Simulation summary

Calculations on a 2D sheet of SnGeO2 with PBEsol yield a ⟨dNN⟩ of 1.983 Å, a height difference Δz between the highest and lowest atoms of 2.704 Å and an average distance from Ge to its 3 nearest neighbors of 1.940 Å. With r2SCAN, we obtain for the (101) surface of Zr2Ir (I4/mcm) (4.3 Å film) a vacuum work function of 3.64 eV. Calculations on the (010) surface of FeB-type TiSi (Pnma) (3.6 Å film) with PBEsol yield a ⟨dNN⟩ of 2.470 Å, a separation of the film's two opposite outermost atomic planes of 2.096 Å and a minimum nearest-neighbour distance of 2.383 Å. Calculations on monoclinic Ag3InBi2O6 (C2/m) with PBEsol yield a density of 7.811 g/cm³, a ⟨dNN⟩ of 2.111 Å, a length of lattice vector a of 6.084 Å, a cell length b of 10.59 Å, a c lattice constant of 6.614 Å and an angle between the a and c axes of the conventional cell of 108.1 °.